According to HSE06 on r2SCAN geometries, Cu on In's site at the In core of the perfect 60° dislocation in InP in F-43m (Burgers vector 1/2⟨110⟩, line along ⟨110⟩, glide plane (111), core structure: glide set, with a 5/7 ring and a single period, one defect per 16.7 Å of line) (remark: not checked against measurements) has a ground-state charge of the core-segregated defect with EF at the middle of the band gap of 0.00 e, an equilibrium charge state q in the bulk for EF = E_VBM + Eg/2 of -2 e, a core-site defect level (0/-2) above bulk Ev of 1.00 eV, a charge transition level ε(0/-1) in the bulk, relative to the VBM of 0.21 eV and a charge transition level ε(-1/-2) in the bulk, relative to the VBM of 0.65 eV.

At the DD-PBE0 on r2SCAN geometries level, an extra W atom in amorphous TiO2 (Fermi level at mid-gap) (remark: not checked against measurements; a learned potential made the glass) shows a thermodynamically stable charge state of 6 e.

At the HSE06 on r2SCAN geometries level, Sn_Si at the Si core of the basal-plane 90° Shockley partial dislocation in SiC in P6₃mc (4H polytype, Burgers vector 1/3⟨1-100⟩, line along ⟨11-20⟩, glide plane (0001), core structure: glide set, with the single-period reconstruction, one defect per 12.3 Å of line) (remark: not checked against measurements) shows a ground-state charge of the core-segregated defect with EF at the middle of the band gap of 0.00 e and an equilibrium charge state q in the bulk for EF = E_VBM + Eg/2 of 0.00 e.

According to DD-PBE0 on r2SCAN geometries, an extra Fe atom in organosilicate glass (SiCOH) with CH2 as a quarter of its bridges (Fermi level at mid-gap) (remark: not checked against measurements; the glass is a bond-switching model) has a thermodynamically stable charge state of 0.00 e.

At the HSE06 on r2SCAN geometries level, substitutional S on the P site at the P core of a Lomer dislocation in GaP in F4̄3m (Burgers vector 1/2⟨110⟩, line along ⟨110⟩, glide plane (001), core structure: 5/7 ring, one defect per 15.4 Å of line) (remark: not checked against measurements; the crystal between the cell's cores is strongly sheared) shows a ground-state charge of the core-segregated defect with EF at the middle of the band gap of 1 e and an equilibrium charge state q in the bulk for EF = E_VBM + Eg/2 of 1 e.

According to PBEsol on r2SCAN geometries, interstitial Ta in a-SiCN:H with 39 at.% H (εF = Eg/2, referenced to the VBM) (remark: not checked against measurements; the glass is a bond-switching model; no lower charge was tried; this method may prefer other sites) has a thermodynamically stable charge state of 1 e.

According to HSE06 on r2SCAN geometries, substitutional Sn on the Ga site at the Ga core of a Lomer dislocation in GaAs in F4̄3m (Burgers vector 1/2⟨110⟩, line along ⟨110⟩, glide plane (001), core structure: 5/7 ring, one defect per 16.0 Å of line) (remark: not checked against measurements; the crystal between the cell's cores is strongly sheared) has an equilibrium charge state q at the dislocation core for EF = E_VBM + 47% of Eg of 1 e and an equilibrium charge state q in the bulk for EF = E_VBM + 47% of Eg of 1 e.

According to HSE06 on r2SCAN geometries, interstitial lithium at the 30° Shockley partial with an arsenic core in BAs in F4̄3m (Burgers vector 1/6⟨112⟩, line along ⟨110⟩, glide plane (111), core structure: glide set, with its core atoms paired along the line, one defect per 13.5 Å of line) (remark: not checked against measurements) has a ground-state charge of the core-segregated defect with EF at the middle of the band gap of -1 e and an equilibrium charge state q in the bulk for EF = E_VBM + Eg/2 of 1 e.

At the DFT (r2SCAN) level, an extra Mo atom in amorphous SiOₓ with x = 1.75 (Fermi level at mid-gap) (remark: not checked against measurements; the glass is a bond-switching model; no lower charge was tried) shows a thermodynamically stable charge state of 0.00 e.

According to DFT (r2SCAN), interstitial Ni in a-SiCN:H with 21 at.% H (εF = Eg/2, referenced to the VBM) (remark: not checked against measurements; the glass is a bond-switching model; the guest binds to a flaw of the glass in some cells) has a thermodynamically stable charge state of 0.00 e.

According to HSE06 on r2SCAN geometries, an excess In atom in non-crystalline La₂O₃ (εF = Eg/2, referenced to the VBM) (remark: not checked against measurements; a learned potential made the glass; this method may prefer other sites) has a thermodynamically stable charge state of 1 e.

At the DFT (r2SCAN) level, an excess Pt atom in non-crystalline Al₂O₃ (εF = Eg/2, referenced to the VBM) (remark: not checked against measurements; a learned potential made the glass) shows a thermodynamically stable charge state of 0.00 e.